Simulation summary

When the band of the Si-H stretch of SiH bonded to three Si (2 modes per cell) at the reacting site after the step Cl* + H* → HCl(g) (at two bonded surface atoms (Si-Cl and Si-H)) on H-terminated Si(110) (apart from the reaction site) (slab model with a cell area of 1.3 nm²) is calculated with r2SCAN+rVV10 (remark: the product may have lower forms), the avg. bond length (stretching bonds) is 1.496 Å and the k_∥ (Cartesian, interatomic, along the bond) is 15.7 eV/Å².
When the band of the O-H stretch of OH bonded to Hf (the highest in wavenumber of 3 such; one mode per cell) at the reacting site before the step Hf-O-H* + HfCl4 → Hf-O-HfCl3* + HCl (earlier: HfCl4 binds at O-H and loses Cl as HCl, then H2O replaces the grafted group's Cl with OH, releasing HCl (three times)) on SiO2(101) (α-cristobalite, 4.9 single silanols/nm²) (slab model with a cell area of 1.6 nm²) is calculated with rev-vdW-DF2, the avg. bond length (stretching bonds) is 0.964 Å.
We ran r2SCAN+rVV10 on the band of the O-H stretch of hydrogen-bonded OH bonded to two Al (2 modes per cell) at the reacting site before the step O-H* + MoOCl4 → O-MoOCl3* + HCl on hydroxylated alpha-Al2O3 (0001) carrying 15.3 × 10¹⁴ bridging OH/cm² (slab model with a cell area of 1.4 nm²) and found that its avg. bond length (stretching bonds) is 0.973 Å, its k_∥ (Cartesian, interatomic, along the bond) is 43.7 eV/Å² and its H···O H-bond distance is 2.08 Å.
We ran DFT (PBEsol) on the band of the C-H stretch of CH3 bonded to N (mixed with the symmetric C-H stretch of CH2 bonded to C and N; the 4th highest in wavenumber of 4 such; 2 modes per cell) at the reacting site after the step N-H* + Hf(NEtMe)4 → N-Hf(NEtMe)3* + HNEtMe on β-Si3N4(0001) with 6.0 NH2 and 6.0 NH per nm² (1.5 nm² cell) (remark: the product may have lower forms) and found that its avg. bond length (stretching bonds) is 1.116 Å.